First-principles data

hexagonal gallium mononitride, substitutional Li impurity at the Ga site neighboring a substitutional B impurity at the Ga site, charge -1, spin 1/2, about C1 symmetry, nucleus: Ga with 4 N at 1.93 to 2.01 Å, 2.01 Å from the atom with the most spin | r2SCAN on HSE06 geometries (remark: the isotropic part lacks core polarization; in a test radical the isotropic part was over 25% off the all-electron value) | isotropic ⁶⁹Ga hyperfine coupling a: -96.4 MHz | axial ⁶⁹Ga hyperfine coupling b (A∥ = a + 2b): -1.59 MHz